Simulation summary

BaCu2O2 (space group I41/amd)
functional: DFT (LDA)
hole mass (harmonic mean over directions): 0.925 m_e

Li14P2N6O3 (space group P-3), (0001) biaxial strain, ε∥ = +2.4%, ε⊥ = 0
functional: DFT-r2SCAN
remark: doubtful
hole mass (harmonic mean over directions): 2.730 m_e

Ag2CdZrSSe3 (space group Amm2)
functional: DFT-r2SCAN
hole mass (harmonic mean over directions): 0.499 m_e

AgCdPS4 (space group I-4), on the lattice of NaCdPS4
functional: DFT-HSE06
remark: doubtful
hole mass (harmonic mean over directions): 1.033 m_e